H_i defect in amorphous In-Sn-Zn oxide, cation ratio In:Sn:Zn = 1:1:1, mean over samples, Fermi level at the conduction band minimum, against ½H2 by r2SCAN (remark: a learned potential made the glass; not checked against measurements) -> formation energy of the most favorable site in the +1 charge state -1.58 eV, formation energy E_f at the most favorable site for charge -1, with the -1 state restricted to the hydride 1.11 eV
interstitial H in amorphous In-Al-Zn oxide (In:Al:Zn = 3:1:2), 154-atom sample no. 1, Fermi level at the conduction band minimum, against ½H2 by DD-PBE0 (remark: a learned potential made the glass; not checked against measurements; includes a lasting rearrangement of the glass) -> formation energy E_f at the most favorable site for OH with two neighboring trapped electrons at charge -1 -0.40 eV